DFT results

single-layer SnS with the SnS structure, at +2% strain along the armchair axis with the other axis held, uniform polarization reversal at fixed lattice, at the transition state
functional: r2SCAN+rVV10
remark: not checked against measurements
shortest Sn-S bond distance (Sn coordination number 5): 2.54 angstrom
d_max(Sn–S) for 5-coordinated Sn: 3.29 angstrom

gaseous Sn(SH)4⁻, doublet, anion of: tetrakis(sulfanyl)tin
functional: ωB97X-D3(BJ)
shortest center-to-ligand Sn-S distance: 2.453 angstrom
longest Sn–S distance from the central atom to a ligand: 2.578 angstrom
smallest angle between two Sn–S bonds at the same Sn atom: 91 deg
largest S–Sn–S bond angle: 166 deg